## LiMoO₃ in Imm2, orthorhombic
r2SCAN, for the best-conducting or the mean polarisation results
Epl of the lowest plasmon mode (best-conducting or average polarization): 2.12 eV

## SrPdSi in P2₁3, cubic
r2SCAN, for the best-conducting or the mean polarisation results
Epl of the lowest plasmon mode (best-conducting or average polarization): 12.19 eV

## YRuP in P4/nmm, wavelength: 450, thickness: 10
PBEsol, for the best-conducting or the mean polarisation results
Epl of the lowest plasmon mode (best-conducting or average polarization): 17.98 eV

## ordered Zr₀.₅Ti₀.₅Te₂ in P2/m, monoclinic
r2SCAN+rVV10, for the best-conducting or the mean polarisation results
remark: above a zero of ε1 at 0.49 eV that is too damped to count
Epl of the lowest plasmon mode (best-conducting or average polarization): 17.46 eV

## Th₂O₂Te in I4/mmm, tetragonal
r2SCAN+rVV10, for the best-conducting or the mean polarisation results
remark: above a zero of ε1 at 1.75 eV that is too damped to count
Epl of the lowest plasmon mode (best-conducting or average polarization): 15.52 eV

## SrMgGa₃ in I4̄m2, tetragonal
r2SCAN, for the best-conducting or the mean polarisation results
Epl of the lowest plasmon mode (best-conducting or average polarization): 12.52 eV

## CaGeN in P4/nmm, tetragonal, wavelength: 550, thickness: 20
r2SCAN+rVV10, for the best-conducting or the mean polarisation results
Epl of the lowest plasmon mode (best-conducting or average polarization): 2.88 eV

## MgCu2-type YPt₂
r2SCAN+rVV10, for the best-conducting or the mean polarisation results
Epl of the lowest plasmon mode (best-conducting or average polarization): 12.17 eV

## MgPtIn in F4̄3m, cubic, wavelength: 633, thickness: 10
PBEsol, for the best-conducting or the mean polarisation results
remark: above a zero of ε1 at 3.57 eV that is too damped to count
Epl of the lowest plasmon mode (best-conducting or average polarization): 6.55 eV

## YCuSn in P6₃mc, hexagonal
r2SCAN, for the best-conducting or the mean polarisation results
remark: above a zero of ε1 at 0.43 eV that is too damped to count
Epl of the lowest plasmon mode (best-conducting or average polarization): 13.67 eV

## ScCo2Ge2 in I4/mmm, wavelength: 633, thickness: 10
PBEsol, for the best-conducting or the mean polarisation results
remark: above a zero of ε1 at 1.64 eV that is too damped to count
Epl of the lowest plasmon mode (best-conducting or average polarization): 16.91 eV

## BaIr₂P₂ in I4/mmm, tetragonal, wavelength: 633, thickness: 10
PBEsol, for the best-conducting or the mean polarisation results
Epl of the lowest plasmon mode (best-conducting or average polarization): 16.35 eV

## Ca₂Mo₃N₇ in P4̄2₁m, tetragonal, wavelength: 555, thickness: 200
r2SCAN, for the best-conducting or the mean polarisation results
remark: above a zero of ε1 at 0.65 eV that is too damped to count
Epl of the lowest plasmon mode (best-conducting or average polarization): 12.72 eV

## BaCuSn₂ in Cmcm, orthorhombic
r2SCAN, for the best-conducting or the mean polarisation results
Epl of the lowest plasmon mode (best-conducting or average polarization): 11.38 eV

## Sc4Se4S in I4/m, wavelength: 633, thickness: 200
PBEsol, for the best-conducting or the mean polarisation results
Epl of the lowest plasmon mode (best-conducting or average polarization): 1.32 eV

## Li₁₂BaSn in Fm3̄c, cubic
r2SCAN, for the best-conducting or the mean polarisation results
Epl of the lowest plasmon mode (best-conducting or average polarization): 8.33 eV

## Li₆HgBi in P4/mmm, tetragonal
r2SCAN+rVV10, for the best-conducting or the mean polarisation results
remark: above a zero of ε1 at 1.84 eV that is too damped to count
Epl of the lowest plasmon mode (best-conducting or average polarization): 10.71 eV

## Sr2CdAl3 in R-3m
r2SCAN, for the best-conducting or the mean polarisation results
Epl of the lowest plasmon mode (best-conducting or average polarization): 11.60 eV

## LiMgSn₄ in P4/mmm, tetragonal
r2SCAN, for the best-conducting or the mean polarisation results
Epl of the lowest plasmon mode (best-conducting or average polarization): 13.91 eV

## Mg2TiNiH4 in P4/mmm, wavelength: 1064, thickness: 10
PBEsol, for the best-conducting or the mean polarisation results
Epl of the lowest plasmon mode (best-conducting or average polarization): 16.84 eV

## Li₄Au₂InSn in P4̄m2, tetragonal
r2SCAN, for the best-conducting or the mean polarisation results
Epl of the lowest plasmon mode (best-conducting or average polarization): 2.63 eV

## ZrSb in P2₁3, cubic
r2SCAN+rVV10, for the best-conducting or the mean polarisation results
Epl of the lowest plasmon mode (best-conducting or average polarization): 17.34 eV

## YTaB₄ in P6/mmm, hexagonal
r2SCAN, for the best-conducting or the mean polarisation results
Epl of the lowest plasmon mode (best-conducting or average polarization): 20.58 eV

## LuCd₂Sn in P4/mmm, tetragonal
r2SCAN+rVV10, for the best-conducting or the mean polarisation results
remark: above a zero of ε1 at 1.14 eV that is too damped to count
Epl of the lowest plasmon mode (best-conducting or average polarization): 12.65 eV